Computed values

| Compound | System | Functional | Remark | net Bader charge of the silicon atom under attack [e] | Bader charge on the leaving O atom [e] |
|---|---|---|---|---|---|
| non-crystalline Zn2SiO4 | reaction Si-O + HCl → Si-Cl + H-O of one molecule with one Si-O bond, empty site before the molecule arrives, a chosen 1.65 Å Si–O bond whose attacked Si is bonded to 4 O and whose leaving O is bonded to 1 Si and 2 Zn at 117° and 134° to it | r2SCAN+rVV10 | a learned potential made the glass | 3.23 | -1.47 |